crystal; case; method; remark; result
ruthenium replacing one aluminum atom in the outermost layer of the (110) surface of NiAl terminated by aluminum and nickel; -; rev-vdW-DF2; -; "signed vertical distance of Ru above the clean slab's top atoms -0.08 angstrom; shift of Ru from its lattice site 0.08 angstrom; nearest Ru–Ni separation 2.53 angstrom; nearest Ru–Al separation 2.72 angstrom; Bader effective charge of Ru -0.55 e; maximal displacement magnitude among host atoms 0.16 angstrom"
one Ru dopant at a first-layer Rh lattice site of the Rh(100) slab; -; rev-vdW-DF2; -; "signed vertical distance of Ru above the clean slab's top atoms -0.05 angstrom; shift of Ru from its lattice site 0.05 angstrom; nearest Ru–Rh separation 2.60 angstrom; Bader effective charge of Ru 0.15 e; maximal displacement magnitude among host atoms 0.03 angstrom"
Ru in place of one Co atom 0.2 Å below the Al/Co-terminated CoAl(110) surface; -; rev-vdW-DF2; run without spin, though it may be magnetic; "signed vertical distance of Ru above the clean slab's top atoms -0.09 angstrom; shift of Ru from its lattice site 0.11 angstrom; nearest Ru–Al separation 2.48 angstrom; nearest Ru–Co separation 2.87 angstrom; Bader effective charge of Ru -2.23 e; maximal displacement magnitude among host atoms 0.06 angstrom"
single Ru-for-Ti substitution 1.1 Å under the mixed Si–Ti termination of Ti5Si3(0001); -; rev-vdW-DF2; -; "signed vertical distance of Ru above the clean slab's top atoms -1.28 angstrom; shift of Ru from its lattice site 0.15 angstrom; nearest Ru–Si separation 2.45 angstrom; nearest Ru–Ti separation 2.53 angstrom; Bader effective charge of Ru -0.89 e; maximal displacement magnitude among host atoms 0.22 angstrom"
Ru_Si defect in the topmost plane of the Si-terminated (10-12) surface of NbSi2; Ru relaxes off the site; rev-vdW-DF2; -; "signed vertical distance of Ru above the clean slab's top atoms 0.09 angstrom; shift of Ru from its lattice site 1.18 angstrom; nearest Ru–Si separation 2.31 angstrom; nearest Ru–Nb separation 2.50 angstrom; Bader effective charge of Ru -0.96 e; maximal displacement magnitude among host atoms 0.27 angstrom"
single Ru dopant replacing a host atom 5.2 Å under the Mo(111) surface; -; rev-vdW-DF2; -; "signed vertical distance of Ru above the clean slab's top atoms -5.21 angstrom; shift of Ru from its lattice site 0.01 angstrom; nearest Ru–Mo separation 2.63 angstrom; Bader effective charge of Ru -0.77 e; maximal displacement magnitude among host atoms 0.04 angstrom"
single Ru dopant replacing a host atom 2.3 Å under the Pt(111) surface; -; rev-vdW-DF2; -; "signed vertical distance of Ru above the clean slab's top atoms -2.31 angstrom; shift of Ru from its lattice site 0.01 angstrom; nearest Ru–Pt separation 2.75 angstrom; Bader effective charge of Ru 0.50 e; maximal displacement magnitude among host atoms 0.06 angstrom"
Si-terminated MnP-type RhSi(011) with one Si atom replaced by Ru at a depth of 4.2 Å; axes b < a < c; rev-vdW-DF2; -; "signed vertical distance of Ru above the clean slab's top atoms -4.16 angstrom; shift of Ru from its lattice site 0.32 angstrom; nearest Ru–Si separation 2.41 angstrom; nearest Ru–Rh separation 2.47 angstrom; Bader effective charge of Ru -0.10 e; maximal displacement magnitude among host atoms 0.39 angstrom"
ferromagnetic Ni(100) slab with one Ru-for-Ni substitution 5.2 Å below the surface; -; rev-vdW-DF2; -; "signed vertical distance of Ru above the clean slab's top atoms -5.17 angstrom; shift of Ru from its lattice site 0.03 angstrom; nearest Ru–Ni separation 2.48 angstrom; Bader effective charge of Ru -0.03 e; change in the slab's magnetic moment -0.1 μB; maximal displacement magnitude among host atoms 0.07 angstrom"
substitutional Ru on one Si site 4.4 Å below the Si-terminated C54-TiSi2(111) surface; axes a < b < c; rev-vdW-DF2; the clean surface is partly reconstructed; "signed vertical distance of Ru above the clean slab's top atoms -3.99 angstrom; shift of Ru from its lattice site 0.51 angstrom; nearest Ru–Si separation 2.42 angstrom; nearest Ru–Ti separation 2.55 angstrom; Bader effective charge of Ru -0.98 e; maximal displacement magnitude among host atoms 0.24 angstrom"
one Ru dopant at a first-layer W lattice site of the W(110) slab; -; rev-vdW-DF2; -; "signed vertical distance of Ru above the clean slab's top atoms -0.09 angstrom; shift of Ru from its lattice site 0.09 angstrom; nearest Ru–W separation 2.63 angstrom; Bader effective charge of Ru -0.66 e; maximal displacement magnitude among host atoms 0.02 angstrom"
Ru_Ir defect 0.6 Å beneath the Si-terminated (011) surface of IrSi; axes b < a < c; rev-vdW-DF2; -; "signed vertical distance of Ru above the clean slab's top atoms -0.53 angstrom; shift of Ru from its lattice site 0.09 angstrom; nearest Ru–Si separation 2.36 angstrom; nearest Ru–Ir separation 2.82 angstrom; Bader effective charge of Ru -0.71 e; maximal displacement magnitude among host atoms 0.11 angstrom"
Ru in place of one Ni atom 1.7 Å below the Ni/Si-terminated NiSi(111) surface; axes b < a < c; rev-vdW-DF2; -; "signed vertical distance of Ru above the clean slab's top atoms -1.50 angstrom; shift of Ru from its lattice site 0.19 angstrom; nearest Ru–Si separation 2.31 angstrom; nearest Ru–Ni separation 2.72 angstrom; Bader effective charge of Ru -1.06 e; maximal displacement magnitude among host atoms 0.34 angstrom"
Ru_Ta defect 4.2 Å beneath the Si-terminated (10-12) surface of TaSi2; -; rev-vdW-DF2; -; "signed vertical distance of Ru above the clean slab's top atoms -4.19 angstrom; shift of Ru from its lattice site 0.06 angstrom; nearest Ru–Si separation 2.55 angstrom; Bader effective charge of Ru -0.57 e; maximal displacement magnitude among host atoms 0.08 angstrom"
Ru_Si defect in the topmost plane of the Si-terminated (111) surface of CoSi2; Ru relaxes off the site; rev-vdW-DF2; -; "signed vertical distance of Ru above the clean slab's top atoms -2.18 angstrom; shift of Ru from its lattice site 2.18 angstrom; nearest Ru–Si separation 2.44 angstrom; nearest Ru–Co separation 2.64 angstrom; Bader effective charge of Ru -0.73 e; maximal displacement magnitude among host atoms 0.31 angstrom"
Ru in place of one Si atom 0.6 Å below the Ni-terminated δ-Ni2Si(100) surface; axes b < a < c; rev-vdW-DF2; -; "signed vertical distance of Ru above the clean slab's top atoms -1.22 angstrom; shift of Ru from its lattice site 0.62 angstrom; nearest Ru–Ni separation 2.38 angstrom; nearest Ru–Si separation 2.58 angstrom; Bader effective charge of Ru -0.14 e; maximal displacement magnitude among host atoms 0.36 angstrom"